Computed values

With SevenNet-0+D3(BJ) (machine-learned potential), we obtain for ordered AlAs0.5P0.5 (No. 160) ((11-20)-plane biaxial strain: +1.5%) an elastic strain energy of 4.255 meV per atom and an average in-plane stress (σ_xx + σ_yy)/2 (tensile > 0) of 2.119 GPa.